Simulation summary

PET-OMAD-S (machine-learned potential) predicts that a neutral Mg vacancy (V(Mg)) (next to 12 Mg) in Mg7In (Fm-3m) (64-atom cell, Mg-rich growth conditions) has a defect formation energy of 0.9 eV.

SevenNet-0 (machine-learned potential) predicts that Mg2AgAuO4 (Cmmm) has a bulk modulus B_0 of 101 GPa.

LDA gives the IrRh2Pt (11-20) surface (R-3m) (t_film = 12.2 Å) a density of states N(E) averaged over approximately E_F ± 0.2 eV of 1.491 states/eV per atom.

rVV10 gives Sb2AsSe2 (C2/m) a cell volume per atom of 28 Å3/atom.

SevenNet-l3i5 (machine-learned potential) predicts that Sr2Pd4ZnSi3 (P-4m2) has a bulk modulus B_0 of 89 GPa.

HSE06 predicts that the (110) surface of ZrPtZn2 (F-43m) (4.5 Å film) (remark: doubtful: it includes the strain energy of another functional's geometry) has a surface formation energy of 1.5 J/m2.

r2SCAN predicts that K substituting for Sr in SrTa3O6 (R3m) (1 in 5) has a density of states N(E) averaged over approximately E_F ± 0.4 eV of 0.382 states/eV per atom.

HSE06 predicts that YAgSe2 (P-3m1) has a theoretical E_gap of 2.0 eV.

DD-r²SCANH predicts that Mg2Al2Se3Te2 (P-3m1) has a theoretical largest energy gap near the Fermi level of 3.166 eV and a theoretical energy of the lowest unoccupied state relative to the highest occupied state of 3.166 eV.

HSE06 predicts that La2Y2Ge2O (I4/mmm) (remark: doubtful: it includes the strain energy of another functional's geometry) has a ΔE_f of -1.5 eV/atom.

HSE06 gives the Ba4Sr2Ca3 (010) surface (C2/m) (t_film = 7.0 Å) (remark: doubtful: it includes the strain energy of another functional's geometry) a surface formation energy of 0.3 J/m2.

HSE06 predicts that a substitutional Sc impurity at the Y site (Sc(Y)) in LaY2Pd9 (P4/mmm) (sublattice concentration 1/4) has a density of states N(E) averaged over approximately E_F ± 0.4 eV of 0.242 states/eV per atom.

HSE06 gives a substitutional Mg impurity at the Sr site (Mg(Sr)) (4-fold site) in SrHfO3 (Cmcm) (sublattice concentration 1/8) a theoretical largest energy gap near the Fermi level of 5.731 eV and a theoretical energy of the lowest unoccupied state relative to the highest occupied state of 5.731 eV. Experiment gives undoped SrHfO3 (cubic perovskite, Pm-3m) a band gap of 6.1 eV.

r2SCAN predicts that a neutral Ca vacancy in CaAg2Si2 (I4/mmm) (25-atom cell, from the pure elements) has a defect formation energy of 3.9 eV.

r²SCAN+rVV10 gives KVS2O8 (R-3) a maximum local spin moment of 1.671 μB.

HSE06 gives Ni5S8 (C2/m) a density of states N(E) averaged over approximately E_F ± 0.4 eV of 0.358 states/eV per atom.

BEEF-vdW gives a substitutional Si impurity at the Ga site (Si(Ga)) (9-fold site) in Gd4PdGa12 (Im-3m) (sublattice concentration 1/24) a density of states N(E) averaged over approximately E_F ± 0.4 eV of 0.424 states/eV per atom and a maximum local spin moment of 6.745 μB.

HSEsol predicts that MgCd2STe2 (P3m1) has a theoretical minimum vertical band gap of 1.202 eV and a m_h* (harmonic average over directions) of 0.307 m_e.

r2SCAN predicts that the TaPd3 (001) surface (Pmmn) (t_film = 9.7 Å) has a density of states N(E) averaged over approximately E_F ± 0.2 eV of 0.553 states/eV per atom.

LDA gives La16Sb4Se11S (Fmm2) a density of states N(E) averaged over approximately E_F ± 0.4 eV of 0.501 states/eV per atom.

HISS gives the Pb3CdSeTe3 (010) surface (Amm2) (t_film = 22.0 Å) (remark: doubtful: the cell's symmetry or starting geometry may have kept it from a lower structure) a theoretical E_gap of 0.8 eV.

HSE06 gives neutral interstitial In (In(i)) in Ca5In (P4/mmm) (24-atom cell, Ca-rich growth conditions) (remark: doubtful: it includes the strain energy of another functional's geometry) a defect formation energy of 1.2 eV.

LDA predicts that a sheet of Hf2SnS4Se2 (Cm) (2 layers) (remark: doubtful) has an ionisation energy of 6.1 eV.

HSE12 predicts that a neutral Zn vacancy (V(Zn)) in Ti2Pt2NiCuZn2 (P-4m2) (32-site supercell) has a density of states N(E) averaged over approximately E_F ± 0.4 eV of 0.482 states/eV per atom.